Computed values

Q: What does HSE06 give for a Hf atom (bonded to 6 O at 2.00 to 2.22 Å; 2.7 Å from the defect's centre; 2.9 Å into the amorphous HfO2 from the interface) at an O vacancy with added H (charge +3; 0.5 Å into the amorphous HfO2 from the interface) in a stack of HfO2 on Si(001) (remark: one small model of the interface; includes a wider rearrangement of the stack; atoms move off their sites; the passivant doesn't stay bonded at the defect)?
A: The ground-state IAO charge of Hf is 1.55 e.

Q: What does HSE06 give for a Hf atom (bonded to 6 O at 1.98 to 2.29 Å; 2.3 Å from the defect's centre; 0.5 Å into the amorphous HfO2 from the interface) at an O vacancy (charge +2; 0.9 Å into the amorphous InGaZnO4 from the interface) in a stack of a-HfO2 on a-InGaZnO4 (remark: one small model of the interface; includes a wider rearrangement of the stack)?
A: The ground-state IAO charge of Hf is 1.57 e.